Computed values

Bi₃Hg₄Rb (space group P4/mmm) was studied in WC (remark: doubtful), where its D(E) averaged from about 0.2 eV below to about 0.2 eV above E_F equals 0.455 states/eV per atom.

Within mBEEF, Ga₂Hf₃ (space group P4/mbm) (biaxial ε_∥ = +3%, (001) plane) is found to have a D(E) averaged from about 0.2 eV below to about 0.2 eV above E_F of 0.872 states/eV per atom and a mean in-plane stress σ_∥ (positive = tensile) of 1.792 GPa.